Calculated properties

compound  case  method  remark  result
GaP/Si(001) heterojunction with Al replacing an interfacial Si atom  1.69 × 10¹⁴ atoms per square centimeter  HSE  -  segregation energy relative to bulk silicon -1.12 eV
P in place of Si at the interface of NiSi2(001) on Si(001)  1.69×10¹⁴ per cm²  HSE  an idealized interface; the same calculation in r2SCAN failed its lab check  segregation energy relative to bulk silicon -0.37 eV; energy of segregation to the interface from within NiSi2 -0.62 eV; solute partitioning energy from silicon into NiSi2 0.25 eV